Calculated properties

Calculations on wurtzite AlN alloyed with Sr and Ge at 12.5% and 12.5% of the cation sites, respectively (fully relaxed, single Al36Sr6Ge6N48 SQS) with GGA-PBEsol (remark: not checked against measurements) yield a unit-cell dimension a of 3.218 Å and a lattice parameter c of 5.156 Å.
With r²SCAN, we obtain for the (111) coherent twin boundary in Si in Fd-3m (2×10²⁰ e⁻/cm³ in the conduction band) a dilatation normal to the fault plane of 0.011 Å.
Calculations on NF3 adsorbed on β-Si3N4(0001) with 6.0 NH2 and 6.0 NH per nm² (coverage 0.67 per nm², intact) with RPBE-D3//r2SCAN+rVV10 (remark: not checked against measurements) yield an adsorption energy, negative when adsorption is favourable of -0.15 eV.
Calculations on an N atom (bonded to 2 C and Hf, and to W of the surface; one of 3 alike) of intact adsorbed Hf(NMe2)4 on clean (110) surface of tungsten (coverage 0.88 × 10¹⁴ cm⁻²) with r2SCAN ΔSCF on r2SCAN+rVV10 geometries (remark: its lab check passed, but had no case like this; at best metastable, as a reacted form is lower) yield an E_B(N 1s) (E_F = 0, calibrated to one experimental line) of 398.70 eV.
With PBE0-D3(BJ), we obtain for the gas-phase reaction Ti(OMe)3(OiPr) → Ti(OMe)2(OiPr) + OMe a d_reactant(Ti-O), leaving ligand of 1.795 Å, a Σ(Wiberg-Mayer bond orders) to the leaving ligand of 0.95, a reciprocal of the compliance constant of the bond that breaks of 335 N/m, an atoms-in-molecules (AIM) charge on the leaving ligand in the reactant of -0.59 e and a D_e (frozen fragment geometries) of 444 kJ/mol.
Calculations on the CH2NH/Ru(10-15) adsorption system with rev-vdW-DF2 yield a shortest interfacial C–Ru bond, adsorbate C to surface Ru of 2.15 Å, a shortest interfacial N–Ru bond, adsorbate N to surface Ru of 2.08 Å, a longest carbon-hydrogen bond length in the adsorbate of 1.10 Å, an internal C-N bond length of the adsorbate of 1.39 Å and an internal N-H bond length of the adsorbate of 1.02 Å.
With dielectric-dependent range-separated hybrid r2SCAN, we obtain for free-standing 2H-WSe2 monolayer with Cd at the W site (remark: such values missed their lab check) a trap level E_t − E_v (0/+1) of 0.46 eV, a trap depth E_c − E_t (0/+1) of 2.12 eV, a position of the +1/0 defect transition level relative to E_vac of -5.31 eV, a trap level E_t − E_v (−1/0) of 1.28 eV, a trap depth E_c − E_t (−1/0) of 1.29 eV and a position of the 0/-1 defect transition level relative to E_vac of -4.48 eV.
Calculations on a surface Zn atom (bonded to 3 O, and to O of the adsorbate; 1.4 Å below the adsorbate-free surface's top heavy atom) beside the adsorbed product of the step O-InMe2* + H2O → O-InMe(OH)* + CH4 (earlier: InMe3 binds at O-H and loses Me as CH4) on hydroxyl-terminated wurtzite ZnO(0001) with bridging OH at a surface density of 5.6 nm⁻² (coverage 0.92 × 10¹⁴ cm⁻²) with r2SCAN on r2SCAN+rVV10 geometries (remark: the slab has an unscreened polarization field; the product may have lower forms) yield a ground-state partial charge on Zn from Bader analysis of 1.28 e and a Bader charge of Zn with the core hole (hole charge included) of 1.88 e.
Calculations on an unsupported c-HfO2(111) film (P-43m, 5 cation layers) (at -6% biaxial strain, bare, held to its symmetry) with r2SCAN+rVV10 (remark: not checked against measurements; keeps its phase only while its symmetry is held) yield an average bond length in cation layer 1 from the positive polar surface of 2.127 Å, an average bond length in cation layer 2 from the positive polar surface of 2.125 Å, an average bond length in cation layer 3 from the positive polar surface of 2.127 Å, an average bond length in cation layer 4 from the positive polar surface of 2.126 Å and an average bond length in cation layer 5 from the positive polar surface of 2.142 Å.
With r²SCAN, we obtain for wurtzite AlN alloyed with Li and Ta at 4.17% and 4.17% of the cation sites, respectively (fully relaxed, single Al44Li2Ta2N48 SQS) a √(C_33^D/ρ) of 9.93 km s⁻¹.
Calculations on anion dissociation (TiCl(NH2)⁻ → Ti(NH2) + Cl⁻, gas phase) with ωB97M-V//ωB97X-D3(BJ) (remark: not checked against measurements) yield an energy change on dissociation at 0 K of 2.38 eV.
With r2SCAN with semicore states, we obtain for an In atom (bonded to 6 O at 2.08 to 2.43 Å) in low-density non-crystalline InGaZnO4 (mass density 5.53 g/cm³) (melt-quench model no. 3, without defects) (remark: such values missed their lab check, which had only other elements; a learned potential made the glass) a quadrupole coupling constant C_Q of ¹¹⁵In of 307 MHz.